First-principles data

Within r2SCAN meta-GGA, Zr3WRe5 [No. 148] is found to have a V/N of 17.6 Å3/atom.
the Zr7C3Se6(001) surface [No. 12] (sites: 2) was studied in the study of adsorption in the RPA (on RPBE's orbitals and structures), where its RPA energy of atop CO relative to its most stable non-atop site equals -0.45 eV.
Within r2SCAN meta-GGA, the Sc4Ir5Ga(110) surface [No. 123] is found to have a specific surface energy of 1.83 J/m².
Ba35PtO36 [No. 38] was studied in r2SCAN meta-GGA, where its magnetization M equals 0.00 μ_B/atom.